Computed values

- 6-atom Ta cluster on the clean buckled-dimer Si(100)-p(2×2) surface, most stable isomer lying flat on the surface: r2SCAN+rVV10 (remark: an atom lies within the surface; the flat form isn't level) shortest Ta-Ta distance within the cluster 2.61 Å, shortest distance to a surface Si atom 2.49 Å, net Bader charge on the cluster 3.38 e, net Hirshfeld spin moment on the cluster 0.8 μB, adhesion energy against the free cluster frozen in this shape (positive if bound) 20.22 eV
- 4-atom tantalum cluster on the (111) surface of copper, most favorable stacked or standing-up configuration: r2SCAN+rVV10 shortest Ta-Ta distance within the cluster 2.57 Å, shortest distance to a surface Cu atom 2.49 Å, net Bader charge on the cluster 1.36 e, net Hirshfeld spin moment on the cluster 0.0 μB, adhesion energy against the free cluster frozen in this shape (positive if bound) 8.39 eV
- 5-atom Ta cluster on bare θ-TaN(0001), ending in Ta, most favorable stacked or standing-up configuration: PBEsol shortest Ta-Ta distance within the cluster 2.52 Å, shortest distance to a surface Ta atom 2.68 Å, net Bader charge on the cluster -0.17 e, net Hirshfeld spin moment on the cluster 0.0 μB, adhesion energy against the free cluster frozen in this shape (positive if bound) 17.98 eV